1. (11-20) AlGa2P2As surface (P3m1, no. 156), 3.9 Å thick layer: HSE06@PBE ionization energy 6.04 eV
2. (110) zincblende Si0.5Ge0.5 surface (F-43m, no. 216), H-terminated 9.8 Å slab: AM05 ionization energy 4.38 eV